Computed values

| Crystal | Symmetry | Case | Functional | Shortest interatomic distance to N in the bulk crystal [Å] | Lowdin charge of N, bulk [e] |
|---|---|---|---|---|---|
| Ta | Im-3m | interstitial N at the ⟨100⟩ edge dislocation, Burgers vector ⟨100⟩, line along ⟨011⟩, glide plane (011), one defect per 9.3 Å of line | DFT (PBEsol) | 2.02 | -0.58 |